Calculated properties

Al2SbAs (space group P-4m2), vanadium (V, which isn't a vacancy) on Al's site, an ordered alloy by r²SCAN+rVV10 → distance from the V atom to its nearest neighbour, As (charge 0) 2.50 Å, displacement of the V atom from the lattice site (charge 0) 0.09 Å, distance from the V atom to its nearest neighbour, As (charge -1) 2.52 Å, displacement of the V atom from the lattice site (charge -1) 0.26 Å